Calculations on tetragonal Sn3Pt4CaBa2 in P-4m2, no. 115 with DFT-r2SCAN yield a plasma energy ħω_p of 3.40 eV, a √⟨v_F²⟩ of 4.18 ×10⁵ m/s, a product of electrical resistivity ρ and carrier mean free path λ of 19.9 ×10⁻¹⁶ Ω m², a lowest free-carrier plasma energy of 2.64 eV, a largest principal plasma frequency of 3.73 eV and a resistivity × MFP along the best axis of 17.0 ×10⁻¹⁶ Ω m².

With r2SCAN+rVV10, we obtain for orthorhombic Bi3PdSr2 in Pmm2, no. 25 a plasma energy ħω_p of 2.89 eV, a √⟨v_F²⟩ of 5.98 ×10⁵ m/s, a product of electrical resistivity ρ and carrier mean free path λ of 36.3 ×10⁻¹⁶ Ω m², a lowest free-carrier plasma energy of 2.41 eV, a largest principal plasma frequency of 3.42 eV and a resistivity × MFP along the best axis of 27.3 ×10⁻¹⁶ Ω m².

Calculations on Ba2Pt3Ga in Pmm2 with DFT-r2SCAN yield a plasma energy ħω_p of 3.18 eV, a √⟨v_F²⟩ of 4.48 ×10⁵ m/s, a product of electrical resistivity ρ and carrier mean free path λ of 23.9 ×10⁻¹⁶ Ω m², a lowest free-carrier plasma energy of 2.54 eV, a largest principal plasma frequency of 3.61 eV and a resistivity × MFP along the best axis of 19.4 ×10⁻¹⁶ Ω m².

With DFT-r2SCAN, we obtain for orthorhombic URhRbS3 in Cmcm, no. 63 a plasma energy ħω_p of 1.49 eV, a √⟨v_F²⟩ of 2.59 ×10⁵ m/s, a product of electrical resistivity ρ and carrier mean free path λ of 69.1 ×10⁻¹⁶ Ω m², a lowest free-carrier plasma energy of 0.08 eV, a largest principal plasma frequency of 2.54 eV and a resistivity × MFP along the best axis of 23.8 ×10⁻¹⁶ Ω m².